When electron-impact cracking of Ru(CO)3(PF3) gas to Ru(CO)3⁺ + PF3 + 2e⁻ is calculated with B2GP-PLYP-D3(BJ)//ωB97X-D3(BJ) (remark: not checked against measurements), the thermochemical threshold Eth(0 K) is 9.62 eV.
When Pt4BaGe12 in Im-3, No. 204 (r2SCAN structure) is calculated with r2SCAN + Boltzmann transport with a constant mean free path (remark: this method missed its lab check), the apparent carrier concentration from the magnitude of the mean Hall coefficient at 295 K is 1.38 ×10²² cm⁻³ and the μH(295 K) per nm of mean free path is 2.33 cm² V⁻¹ s⁻¹.